formula & case & theory & remark & LTC at 300 K with the defect modelled solely by changes in interatomic force constants [W/m-K] \\
\hline
zinc-blende silicon carbide & point defect $\mathrm{Na_{C}}$, off-centre Na configuration, q = +3, n$_{def}$ = 1 × 10^20 cm^-3, phonon–electron scattering omitted & PBEsol (partly with r²SCAN force constants) + T-matrix and Boltzmann transport & the same calculation in r2SCAN missed its lab check on dopants that give free carriers; the defect's scattering is probably a little low; from a small supercell, whose images affect the defect strongly; rough, as a distortion around the defect is nearly unstable & 151 \\